DFT results

Calculations on a slab model of the (0001) surface of Co2Se3 (about 10 Å thick, with Fe for the outermost Co) with rVV10 yield a net spin moment of 0.1 μB/atom.
Calculations on Hf2Pd3In (space group P-3m1) with SevenNet-0 (machine-learned potential) yield a mean atomic volume of 18 Å³ per atom.
With PBEsol+DMFT, we obtain for MgMnF4 (space group C2/c) a theoretical VBM–CBM gap of 7.0 eV.
With HSE06 hybrid DFT, we obtain for K2N2O5 (space group P1) a lattice parameter along the a axis of 4.595 Å and a unit-cell parameter b of 5.223 Å.
As measured, Ta2B (I4/mcm) has a = 5.778 Å (tetragonal) and a density of 15.18 g/cm³ (C16, tetragonal, calculated from the unit cell). Calculations on Ta2B (space group I4/mcm) with r2SCAN meta-GGA yield a lattice parameter along the a axis of 5.798 Å, a lattice constant c of 4.861 Å, a density of 15.15 g/cc, an average nearest-neighbour interatomic distance of 2.463 Å and a mean separation ⟨d⟩ between boron and its 10 closest neighbors of 2.470 Å.
Calculations on the neutral Sb self-interstitial in In4Al2As5Sb (space group P3m1) (36-atom cell) with WC yield a theoretical energy of the lowest unoccupied state relative to the highest occupied state of 0.000 eV.
With r2SCAN+SOC, we obtain for LaPd2Sn2 (space group C2/m) (remark: doubtful: it includes the strain energy of another functional's geometry) a heat of formation of -0.8 eV atom⁻¹.
With r2SCAN+D3(BJ)-ATM, we obtain for the ordered In0.8Ga0.2P (100) surface (space group I-4) (9.1 Å film) a VBM depth below vacuum of 4.7 eV.
With DFT-LDA, we obtain for YCuBC (space group P4/nmm) (remark: without LO-TO splitting) a highest Γ-point phonon frequency of 1252 cm⁻¹.
Calculations on MnNiZn6 (space group P4/mmm) with PET-OMat-S (machine-learned potential) yield a B_0 of 57 GPa.
With r2SCAN+D3(BJ)-ATM, we obtain for Cu substituting for Cd in wurtzite CdSe (space group P6_3mc) (1 in 18) a total spin magnetic moment of the cell of 0.920 Bohr magnetons and a maximum local spin moment of 0.291 Bohr magnetons.
Calculations on Zr4NS (space group I4_1md) with r2SCAN+SOC (remark: doubtful: it includes the strain energy of another functional's geometry) yield a heat of formation of -1.2 eV atom⁻¹.
With r2SCAN meta-GGA, we obtain for the TlI3 (010) surface (space group Pnma) (12.4 Å film) a VBM depth below vacuum of 6.3 eV.
With GGA-PBEsol, we obtain for YScZr6Cu4 (space group I4mm) a mean atomic volume of 19 Å³ per atom.
Calculations on Li2SnF6 (space group P321) with optB88-vdW yield an average electron effective mass of 0.78 mₑ.
With MACE-MPA-0 (machine-learned potential), we obtain for a neutral Zr vacancy defect (site 1 of 2) in HfZr2TaN4 (space group P3m1) (32-atom cell, from the pure elements) a formation energy E_f of 3.2 eV.